DFT results

| formula | case | theory | remark | result |
|---|---|---|---|---|
| freestanding ZrO2 membrane with (111) faces and 5 cation layers, derived from the centrosymmetric Pbcn polymorph | orientation given for a 5.0 × 5.6 × 5.2 Å bulk cell, each surface carrying 4 adsorbed H2O per 48 Å² | one-shot HSE06 on r2SCAN+rVV10 orbitals and geometries | the same calculation in r2SCAN+rVV10 missed its lab check; the Pbcn crystal isn't quite a minimum | surface energy σ (mean of both faces, relative to the crystal and free H2O at 0 K) -0.24 J/m^2; adsorption energy per H2O relative to the bare film (negative if favorable) -1.098 eV |
| unsupported w-ZnO(0001) film (P6_3mc, 2 cation layers) | OH⁻/H⁺ adsorbed on the positive/negative polar surface, 2 of each per 2×2 supercell of area 36 Å² | r2SCAN+rVV10 | not checked against measurements | surface energy σ (mean of both faces, relative to the crystal and free H2O at 0 K) 0.57 J/m^2; relative energy (bulk P63mc wurtzite plus free H2O at 0 K set to zero) 323.9 meV per cation |